formula, symmetry, method, remark, "E_mix (ref. Nb5Te4 and Ta5Te4, both I4/m) [meV atom⁻¹]"
Ta4NbTe4, "I4/m, #87", HSE06, doubtful: the cell and its end members may not have kept one structure, 23.32